We ran DFT (PBEsol) on a Zn dopant on a Ga site (Zn_Ga) (next to 1 As and 3 Sb) in Ga5P2AsSb2 (R3m) (dopant: Zn, 6.67%) and found that its theoretical E_gap (HOMO-LUMO) is 0.000 eV.
When a neutral Hf self-interstitial (Hf_i) in Hf4ZrTi3S16 (P-3m1) (periodic cell with 24 atoms) is calculated with hybrid DFT (HSE06), the theoretical E_gap (HOMO-LUMO) is 0.000 eV.
When a Sn dopant on an As site (Sn_As) (site 5 of 6) in InGa2As3 (P3m1) (substituted fraction x = 1/18) is calculated with DFT (r2SCAN) (remark: doubtful: the moment doesn't fit the electron count, so bands are partly filled on this k-mesh), the theoretical E_gap (HOMO-LUMO) is 0.000 eV.
When Zn substituting for Cu in sulvanite-type Cu3TaS4 (P-43m) (16.7% Zn) is calculated with DFT (PBEsol), the theoretical E_gap (HOMO-LUMO) is 0.000 eV.